DFT results

formula & system & theory & remark & result \\
\hline
gas-phase reaction ZrCl3(NEt2) → ZrHCl3 + EtN=CHMe & - & r2SCAN-D4//PBE0-D3(BJ) & not checked against measurements & ΔrH(298 K) 219.8 kJ mol⁻¹ \\
gas-phase reaction Ta(CH3O)5 → Ta(CH3O)4 + CH3O & - & RPBE//PBE0-D3(BJ) & not checked against measurements & heat of reaction, ΔH, at 298 K 361.1 kJ mol⁻¹ \\
gas-phase reaction YCl3 + H2O → YCl2(OH) + HCl & - & ωB97M-V//PBE0-D3(BJ) & not checked against measurements & ΔrH(298 K) 34.5 kJ mol⁻¹; ΔG$_{r}$ at 298 K and 1 bar 32 kJ mol⁻¹; ΔG$_{r}$ at 500 K and 1 bar 30 kJ mol⁻¹; ΔG$_{r}$ at 700 K and 1 bar 27 kJ mol⁻¹ \\
gas-phase reaction Ta(N(CH3)2)5 → Ta(N(CH3)2)4 + N(CH3)2 & - & ωB97M(2)//PBE0-D3(BJ) & not checked against measurements & heat of reaction, ΔH, at 298 K 298.1 kJ mol⁻¹ \\
gas-phase reaction Mo((CH3)3CN)2Cl2 → Mo(CH3C(CH3)N)((CH3)3CN)Cl2 + CH3 & - & rev-vdW-DF2//PBE0-D3(BJ) & not checked against measurements & heat of reaction, ΔH, at 298 K 256.3 kJ mol⁻¹ \\
gas-phase reaction SiH3(CF3) → SiH2 + CHF3 & - & ωB97M-V//PBE0-D3(BJ) & - & ΔrH(298 K) 199.0 kJ mol⁻¹; ΔG$_{r}$ at 298 K and 1 bar 153 kJ mol⁻¹; ΔG$_{r}$ at 500 K and 1 bar 122 kJ mol⁻¹; ΔG$_{r}$ at 700 K and 1 bar 93 kJ mol⁻¹ \\
gas-phase reaction CH3CCN(CH3)CH3 → CH3CCNCH3 + CH3 & - & ωB97M(2)//PBE0-D3(BJ) & - & heat of reaction, ΔH, at 298 K 283.9 kJ mol⁻¹ \\
gas-phase reaction CHCCHO → CHCCO + H & - & ωB97M-V//PBE0-D3(BJ) & - & heat of reaction, ΔH, at 298 K 370.6 kJ mol⁻¹ \\
gas-phase reaction CoCl2(tmeda) + NH3 → CoCl(NH2)(tmeda) + HCl & tmeda: tetramethylethylenediamine & ωB97M-V//PBE0-D3(BJ) & not checked against measurements & ΔrH(298 K) 136.1 kJ mol⁻¹; ΔG$_{r}$ at 298 K and 1 bar 135 kJ mol⁻¹; ΔG$_{r}$ at 500 K and 1 bar 133 kJ mol⁻¹; ΔG$_{r}$ at 700 K and 1 bar 130 kJ mol⁻¹ \\
gas-phase reaction Al(CH3CH(CH2)CH3)2(CH3) → Al(CH3CH(CH2)CH3)2 + CH3 & - & r2SCAN+rVV10//PBE0-D3(BJ) & not checked against measurements & heat of reaction, ΔH, at 298 K 321.3 kJ mol⁻¹ \\
the gas-phase reaction TaCl4(OtBu) → TaCl4(OH) + Me2C=CH2 & - & CCSD(T)//PBE0-D3(BJ) & not checked against measurements & ΔrH(298 K) 100.8 kJ mol⁻¹ \\
gas-phase reaction Al(N(CH3)2)2(acac) → Al(CH3C(O)CHC(CH2)O)(N(CH3)2) + HN(CH3)2 & acac: acetylacetonate & r2SCAN-D4//PBE0-D3(BJ) & not checked against measurements & heat of reaction, ΔH, at 298 K 189.3 kJ mol⁻¹ \\
gas-phase reaction Co(Me-amd)2 → Co(Me-amd)(CH3) + CH3NCNCH3 & Me-amd: N,N'-dimethylacetamidinate & optB88-vdW//PBE0-D3(BJ) & not checked against measurements; a ground state's spin is unsure & heat of reaction, ΔH, at 298 K 210.1 kJ mol⁻¹ \\
gas-phase reaction V(OtBu)4 → V(OH)(OtBu)3 + Me2C=CH2 & - & r2SCAN-D4//PBE0-D3(BJ) & not checked against measurements & ΔrH(298 K) 81.9 kJ mol⁻¹ \\
gas-phase reaction Te(OiPr)2 + H2O → Te(OH)(OiPr) + iPrOH & - & CCSD(T)//PBE0-D3(BJ) & not checked against measurements & ΔrH(298 K) 18.3 kJ mol⁻¹ \\
oxidative addition Pt(CH$_{3}$)$_{2}$(CO)$_{2}$(g) + SiH$_{4}$(g) → PtH(SiH$_{3}$)(CH$_{3}$)$_{2}$(CO)$_{2}$(g) & - & CCSD(T)//ωB97X-D3(BJ) & the same calculation in ωB97M-V missed its lab check on transition metals' reaction enthalpies & reaction enthalpy ΔH$_{r}$ (298 K) 21.8 kJ mol⁻¹ \\
gas-phase reaction EtCpH → EtCp + H & EtCpH: 1-ethylcyclopentadiene & rev-vdW-DF2//PBE0-D3(BJ) & not checked against measurements & heat of reaction, ΔH, at 298 K 332.8 kJ mol⁻¹ \\
gas-phase reaction Mg(NHtBu)2 → Mg(NH2)(NHtBu) + Me2C=CH2 & - & CCSD(T)//PBE0-D3(BJ) & not checked against measurements & ΔrH(298 K) 63.3 kJ mol⁻¹ \\
the gas-phase reaction Mo(NtBu)2(NMe2)2 + NH3 → Mo(NtBu)2(NH2)(NMe2) + HNMe2 & - & ωB97M(2)//PBE0-D3(BJ) & not checked against measurements & ΔrH(298 K) 18.0 kJ mol⁻¹ \\
gas-phase reaction Al(iPr-amd)I2 → AlHI2 + CH3CH(CH3)NC(CH3)NC(CH3)CH3 & iPr-amd: N,N'-diisopropylacetamidinate & PBE0-D3(BJ) & not checked against measurements & heat of reaction, ΔH, at 298 K 322.5 kJ mol⁻¹; ΔrS at 298 K, 1 bar 205 J/(mol K) \\
gas-phase reaction ZnCl2 → ZnCl + Cl & - & r2SCAN+rVV10//PBE0-D3(BJ) & - & heat of reaction, ΔH, at 298 K 426.7 kJ mol⁻¹ \\
reaction AlH(CH$_{3}$)$_{2}$(g) + SiH$_{4}$(g) → AlH(SiH$_{3}$)(CH$_{3}$)(g) + CH$_{4}$(g) & - & CCSD(T)//ωB97X-D3(BJ) & not checked against measurements & reaction enthalpy ΔH$_{r}$ (298 K) -1.9 kJ mol⁻¹ \\
gas-phase reaction CH3CHCHC(CH3)O → CH3C(O)CHCHCH2 + H & - & r2SCAN+rVV10//PBE0-D3(BJ) & not checked against measurements & heat of reaction, ΔH, at 298 K 329.0 kJ mol⁻¹ \\
gas-phase ligand exchange Cu(iPr-amd) + Al(CH3)3 → Cu(CH3) + Al(iPr-amd)(CH3)2 & iPr-amd: N,N'-diisopropylacetamidinate & ωB97M-V//ωB97X-D3(BJ) & not checked against measurements & reaction enthalpy ΔH$_{r}$ (298 K) -123.4 kJ mol⁻¹; reaction Gibbs free energy (T = 100 °C, p = 1 bar) -113.3 kJ mol⁻¹; reaction Gibbs free energy (T = 200 °C, p = 1 bar) -110.9 kJ mol⁻¹; reaction Gibbs free energy (T = 300 °C, p = 1 bar) -108.6 kJ mol⁻¹; reaction Gibbs free energy (T = 400 °C, p = 1 bar) -106.3 kJ mol⁻¹ \\
gas-phase reaction Cu(hfac)(vtms) → Cu(vtms) + hfac & hfac: hexafluoroacetylacetonate, vtms: vinyltrimethylsilane, SiC5H12 & r2SCAN+rVV10//PBE0-D3(BJ) & not checked against measurements & heat of reaction, ΔH, at 298 K 511.5 kJ mol⁻¹ \\
gas-phase reaction SeH(vinyl) → Se + C2H4 & - & ωB97M(2)//PBE0-D3(BJ) & not checked against measurements & ΔrH(298 K) 160.9 kJ mol⁻¹ \\
gas-phase reaction SnH3(iBu) → SnH2 + isobutane & - & PBE0-D3(BJ) & not checked against measurements & ΔrH(298 K) 58.2 kJ mol⁻¹; molar reaction entropy Δ_rS_m at 298 K and 1 bar 138 J/(mol K) \\
gas-phase reaction VF4 + NH3 → VF3(NH2) + HF & - & ωB97M(2)//PBE0-D3(BJ) & not checked against measurements & ΔrH(298 K) 43.9 kJ mol⁻¹ \\
gas-phase oxidative addition Rh(MeCp) + H2 → RhH2(MeCp) & - & r2SCAN-D4//ωB97X-D3(BJ) & the same calculation in ωB97M-V missed its lab check on transition metals' reaction enthalpies & reaction enthalpy ΔH$_{r}$ (298 K) -153.9 kJ mol⁻¹ \\
the gas-phase reaction Zn(C2H5)Br → ZnHBr + C2H4 & - & ωB97M(2)//PBE0-D3(BJ) & not checked against measurements & heat of reaction, ΔH, at 298 K 110.0 kJ mol⁻¹ \\
gas-phase reaction Ga(NEtMe)3 + HF → GaF(NEtMe)2 + HNEtMe & - & ωB97M(2)//PBE0-D3(BJ) & not checked against measurements & ΔrH(298 K) -66.5 kJ mol⁻¹ \\
gas-phase oxidative addition Ru(PhEt) + SiH4 → RuH(PhEt)(SiH3) & PhEt: ethylbenzene & ωB97M-V//ωB97X-D3(BJ) (ωB97X-V for some structures) & this method missed its lab check on transition metals' reaction enthalpies & reaction enthalpy ΔH$_{r}$ (298 K) -174.8 kJ mol⁻¹; reaction Gibbs free energy (T = 100 °C, p = 1 bar) -117.4 kJ mol⁻¹; reaction Gibbs free energy (T = 200 °C, p = 1 bar) -101.5 kJ mol⁻¹; reaction Gibbs free energy (T = 300 °C, p = 1 bar) -85.8 kJ mol⁻¹; reaction Gibbs free energy (T = 400 °C, p = 1 bar) -70.2 kJ mol⁻¹ \\